Calculated properties

AgRbGeF₆ (P3m1, no. 156)
functional: SevenNet-l3i5 (machine-learned potential)
wavenumber of the lowest-lying optical phonon at the Brillouin zone centre (negative if imaginary): -75.82 1/cm

Mo₃Ta₃C₂N (P3, no. 143)
functional: SevenNet-l3i5 (machine-learned potential)
wavenumber of the lowest-lying optical phonon at the Brillouin zone centre (negative if imaginary): 97.19 1/cm

TiVCN (P3m1)
functional: PET-OMat-S (machine-learned potential)
wavenumber of the lowest-lying optical phonon at the Brillouin zone centre (negative if imaginary): 240.1 1/cm

TiSi₂O₆ (C2, no. 5)
functional: PBEsol
wavenumber of the lowest-lying optical phonon at the Brillouin zone centre (negative if imaginary): 75.02 1/cm
relative permittivity εr (electronic contribution, averaged over directions): 2.885
static refractive index n(0) averaged over directions: 1.699

PbSn3O8 (Cmmm)
functional: PBE
wavenumber of the lowest-lying optical phonon at the Brillouin zone centre (negative if imaginary): 87.88 1/cm

HfZrO4 (P-4m2), at 16 GPa
functional: PBE
wavenumber of the lowest-lying optical phonon at the Brillouin zone centre (negative if imaginary): 135.9 1/cm

Co₈CN (Fm3̄m, no. 225)
functional: MACE-MPA-0 (machine-learned potential)
wavenumber of the lowest-lying optical phonon at the Brillouin zone centre (negative if imaginary): 47.88 1/cm

CuAgPt₂ (Fm3̄m, no. 225)
functional: EAM (force field)
wavenumber of the lowest-lying optical phonon at the Brillouin zone centre (negative if imaginary): 105.9 1/cm

CdCl₂ (R3̄m, no. 166), -1.5% (0001) biaxial strain
functional: rev-vdW-DF2
wavenumber of the lowest-lying optical phonon at the Brillouin zone centre (negative if imaginary): 128.5 1/cm

SiSn (Fmmm)
functional: AM05
wavenumber of the lowest-lying optical phonon at the Brillouin zone centre (negative if imaginary): 45.48 1/cm

NbZrN₂ (P3̄m1, no. 164)
functional: PET-OMat-S (machine-learned potential)
wavenumber of the lowest-lying optical phonon at the Brillouin zone centre (negative if imaginary): 134.3 1/cm

InBPSb (R3m, no. 160), 6 GPa
functional: MACE-MPA-0 (machine-learned potential)
wavenumber of the lowest-lying optical phonon at the Brillouin zone centre (negative if imaginary): 61.32 1/cm

ZnMgO₂ (R3̄m, no. 166), [11̄00] axis strained uniaxially by -2%
functional: PBE
wavenumber of the lowest-lying optical phonon at the Brillouin zone centre (negative if imaginary): 180.4 1/cm

ZnO (P4₂/mnm, no. 136)
functional: PBEsol
wavenumber of the lowest-lying optical phonon at the Brillouin zone centre (negative if imaginary): 37.86 1/cm

TaAs (I41md), +1.6% biaxial strain in the (001) plane
functional: r²SCAN
wavenumber of the lowest-lying optical phonon at the Brillouin zone centre (negative if imaginary): 120.2 1/cm

NiAgCu2In2 (P-6m2)
functional: SevenNet-0 (machine-learned potential)
wavenumber of the lowest-lying optical phonon at the Brillouin zone centre (negative if imaginary): -61.92 1/cm